Computed values

* SiO2 on Si(001) (model 3), Si atom (bonded to 4 Si at 2.39 to 2.56 Å; 1.9 Å from the defect's centre; 3.5 Å into the Si from the interface) at a Si vacancy with added H (charge +1; 3.1 Å into the Si from the interface) in a stack: HSE06 ΔSCF (remark: atoms' shifts narrowly missed their lab check; one small model of the interface; atoms move off their sites; the frozen core made Si's shifts 12% too large in test molecules) Si 2p binding energy minus its mean over interior atoms of the silicon without the defect 0.49 eV
* nitrided SiO2 film on the polar 4H-SiC surfaces, Si atom (bonded to 4 O at 1.60 to 1.75 Å; 2.5 Å from the defect's centre; 4.6 Å into the amorphous SiO2 from the interface at the Si face (0001) of 4H-SiC) at an O vacancy (charge +2; 5.4 Å into the amorphous SiO2 from the interface at the C face (000-1) of 4H-SiC) in a stack: PBEsol ΔSCF on HSE06 geometries (remark: atoms' shifts narrowly missed their lab check; one small model of the interface; not converged with the cell's size; the frozen core made Si's shifts 12% too large in test molecules; includes this model's interface dipole) Si 2p BE shift (reference: mean peak position inside defect-free 4H-SiC) 4.05 eV, ΔE_init(Si 2p) relative to the mean binding energy inside defect-free 4H-SiC 2.73 eV, screening contribution to the Si 2p binding-energy shift, referenced to the average peak position inside the 4H-SiC without the defect 1.32 eV
* Si4O5N2 on (001) silicon, Si atom (bonded to 2 O at 1.64 to 1.67 Å, 1 N at 1.73 Å and 1 Si at 2.42 Å; 1.5 Å from the defect's centre; 1.5 Å into the amorphous Si4O5N2 from the interface) at an N vacancy (charge 0; spin moment 1 μB; 0.4 Å into the amorphous Si4O5N2 from the interface) in a stack: PBEsol ΔSCF on HSE06 geometries (remark: atoms' shifts narrowly missed their lab check; one small model of the interface; the mean of any spin-split line; the frozen core made Si's shifts 12% too large in test molecules; includes this model's interface dipole) Si 2p binding energy minus its mean over interior atoms of the silicon without the defect 2.30 eV